Computed values

| crystal | system | functional | remark | width of a shear domain wall (Frenkel-Kontorova model) [nm] |
|---|---|---|---|---|
| R-stacked bilayer WSe2 sliding from the AbA BcB to the AbA CaC configuration | under 1 GPa of vertical compressive stress, atomic planes lettered upward, capitals mark anions | optB86b-vdW | the same calculation in r2SCAN+rVV10 missed its lab check; sensitive to the choice of valence shells | 3.49 |